Simulation summary

When O interstitial in amorphous In-Ga-Zn-O (In:Ga:Zn = 4:1:1) (peroxide site, bond lengths at q = 0: O(1)–Zn 2.04 Å, O(1)–In 2.20 and 2.46 Å, O(2)–In 2.10 and 2.35 Å) is calculated with HSE06 hybrid DFT (remark: a learned potential made the glass; not checked against measurements, and a related check on crystals missed; a single hole may be bound too weakly; one site in one model), the U_eff is -0.91 eV.
We ran HSE06 hybrid DFT on self-trapped holes (a peroxide at charge +2) in amorphous In-Ga-Zn oxide (In:Ga:Zn = 3:1:2) (on atoms within a few Å of an O site at the top of the valence band, originally bonded to Ga at 1.86 Å, Zn at 1.98 Å, Zn at 2.16 Å, In at 2.21 Å) (remark: a learned potential made the glass; not checked against measurements, and a related check on crystals missed; a single hole may be bound too weakly; one site in one model) and found that its U_eff is -0.33 eV.
When N_O in amorphous In-Ga-Zn-O (In:Ga:Zn = 4:2:3) (O site, original bond lengths 1.85 Å (Ga), 1.87 Å (Zn), 2.14 Å (In)) is calculated with HSE06 (relaxed in HSE06) (remark: a learned potential made the glass; not checked against measurements, and a related check on crystals missed; one site in one model), the U_eff is 0.09 eV.
We ran r2SCAN meta-GGA on N on O's site in amorphous In-Ga-Zn oxide (In:Ga:Zn = 2:1:3) (at an O site originally bonded to Ga at 1.87 Å, Zn at 1.97 Å, Zn at 2.02 Å, Zn at 2.20 Å) (remark: a learned potential made the glass; not checked against measurements, and a related check on crystals missed; a single hole may be bound too weakly; one site in one model) and found that its U_eff is 0.43 eV.
When interstitial hydrogen near the interfaces of SiO₂ on the polar basal faces of 4H-SiC (4.1 Å into the amorphous SiO2 from interface 2, the C face, (000-1), of 4H-SiC against SiO2, bonded to 1 O at charge +1, bonded to 1 Si at charge -1) is calculated with TASK (remark: one site in one model; the same calculation in HSE06 missed its lab check), the Hubbard U of the defect level, U_eff, with q = 0 as the middle charge state is -0.67 eV.
When O at an interstitial site in amorphous In-Zn oxide (In:Zn = 1:3 at. ratio) (at a site where it rests at charge 0 as a peroxide ion, with O bonded to Zn at 2.12 Å, In at 2.16 Å, and O bonded to Zn at 1.99 Å, Zn at 2.04 Å, Zn at 2.13 Å) is calculated with r2SCAN meta-GGA (remark: a learned potential made the glass; not checked against measurements, and a related check on crystals missed; a single hole may be bound too weakly; one site in one model), the U_eff is 0.04 eV.
We ran HISS on N_O in amorphous In-Ga-Zn-O (In:Ga:Zn = 2:1:2) (first shell of the O site before the defect is introduced: Zn at 1.97 Å, In at 2.04 and 2.09 Å) (remark: a learned potential made the glass; not checked against measurements, and a related check on crystals missed; a single hole may be bound too weakly; one site in one model) and found that its U_eff is 1.33 eV.
We ran r2SCAN meta-GGA on an interstitial H atom near the interface of a Si₃N₄ layer on Si(001) (Δz = 7.2 Å into Si from interface 1, 2 Si bonded in the +1 state, 1 Si in the -1 state) (remark: one site in one model; the same calculation in HSE06 missed its lab check) and found that its Hubbard U of the defect level, U_eff, with q = 0 as the middle charge state is -0.13 eV.
When O interstitial in amorphous In-Ga-Zn-O (In:Ga:Zn = 2:1:1) (at a site where it rests at charge 0 as a peroxide ion, with O bonded to In at 2.25 Å, In at 2.30 Å, In at 2.63 Å, and O bonded to In at 2.18 Å, In at 2.29 Å, In at 2.30 Å) is calculated with HSE06 (relaxed in HSE06) (remark: a learned potential made the glass; not checked against measurements, and a related check on crystals missed; one site in one model; includes a lasting rearrangement of the glass), the U_eff is -0.76 eV.
We ran HSE06 (relaxed in HSE06) on N on O's site in amorphous InGaZnO4 of low density (5.24 g/cm³) (at an O site originally bonded to Ga at 1.83 Å, Zn at 1.98 Å, In at 2.05 Å) (remark: a learned potential made the glass; not checked against measurements, and a related check on crystals missed; one site in one model) and found that its U_eff is 0.96 eV.
We ran TASK on a Si dangling bond (backed by three Si, a centre of the Pb family) near the interface of SiO2 on Si(001) (model 4) (1.3 Å into the Si from interface 1) (remark: one site in one model; the same calculation in HSE06 failed its lab check) and found that its Hubbard U of the defect level, U_eff, with q = 0 as the middle charge state is 1.20 eV.
We ran r2SCAN meta-GGA on an N vacancy near the interface of Al2O3 on Al0.25Ga0.75N(0001) (1.5 Å into the Al0.25Ga0.75N from interface 1, the Ga face, (0001), of Al0.25Ga0.75N against Al2O3, at a site bonded to 1 Al + 3 Ga) (remark: one site in one model; the defect moves or rebonds away from this site; not converged with the cell's size; the same calculation in HSE06 missed its lab check) and found that its Hubbard U of the defect level, U_eff, with q = +2 as the middle charge state is 0.03 eV and its Hubbard U of the defect level, U_eff, with q = +1 as the middle charge state is 2.52 eV.